First-principles data

| Formula | Symmetry | System | Theory | Remark | Result |
|---|---|---|---|---|---|
| Mo2K3O7I | P63/mmc, no. 194 | on the lattice of K3Mo2O7Br | AM05 | - | harmonic average of the effective mass of holes over crystal directions 5.573 m_e |
| CaPbTe2 | P4/mmm | - | optB88-vdW | doubtful | harmonic average of the effective mass of holes over crystal directions 0.149 m_e |
| AlInAs2 | F-43m, no. 216 | - | PBE | - | harmonic average of the effective mass of holes over crystal directions 0.145 m_e |
| Al3P2As | P3m1, no. 156 | +1.12% shear strain between [11-20] and [1-100] | LDA | - | harmonic average of the effective mass of holes over crystal directions 0.355 m_e; E_strained − E_unstrained 0.418 meV/atom; shear stress 0.576 GPa |
| Zn2SeTe | P3m1 | - | PBE | - | harmonic average of the effective mass of holes over crystal directions 0.194 m_e; Hill shear modulus 23.44 GPa; VRH Young's modulus 60.53 GPa; second-order elastic constant C11 81.35 GPa; second-order elastic constant C12 35.21 GPa |
| Al3YLa2O9 | P-3m1, no. 164 | - | LDA | - | harmonic average of the effective mass of holes over crystal directions 0.846 m_e |
| Bi2Mg4BrCl | P2/m, no. 10 | - | PBE | doubtful: the cells may differ in a second way, such as a distortion that only some of them made, so their differences needn't come from the stated change | harmonic average of the effective mass of holes over crystal directions 0.111 m_e; Hill shear modulus 9.16 GPa; VRH Young's modulus 25.08 GPa |
| TaVNb2O10 | Cm | at 2.5 GPa | rSCAN | doubtful: the cells may differ in a second way, such as a distortion that only some of them made, so their differences needn't come from the stated change | harmonic average of the effective mass of holes over crystal directions 2.209 m_e |